First-principles data

B$_{4}$C (boron carbide) in Cm, S$_{\mathrm{C}}$ defect, Wyckoff 2a site, 6-fold coordinated by B, mean neighbour distance 1.74 Å; r2SCAN; nearest-neighbor S-B distance (charge state 0): 1.79 Å; off-centre displacement of the S atom at charge 0: 0.63 Å; nearest-neighbor S-B distance (charge state -1): 1.77 Å; off-centre displacement of the S atom at charge -1: 0.75 Å; nearest-neighbor S-B distance (charge state -2): 1.77 Å; off-centre displacement of the S atom at charge -2: 0.85 Å
Al$_{7}$BN$_{8}$ in Cm, S$_{\mathrm{N}}$ defect, ordered alloy, lattice site 2a, coordination shell B ×1, Al ×3 at avg. 1.83 Å; DD-RSH-CAM (remark: this charge state isn't settled); nearest-neighbor S-B distance (charge state +1): 2.02 Å; off-centre displacement of the S atom at charge +1: 0.05 Å; nearest-neighbor S-B distance (charge state -1): 1.98 Å; off-centre displacement of the S atom at charge -1: 0.02 Å
h-BN in P63/mmc, S on N's site; r²SCAN+rVV10; nearest-neighbor S-B distance (charge state 0): 1.82 Å; off-centre displacement of the S atom at charge 0: 1.03 Å; nearest-neighbor S-B distance (charge state -1): 1.88 Å; off-centre displacement of the S atom at charge -1: 1.21 Å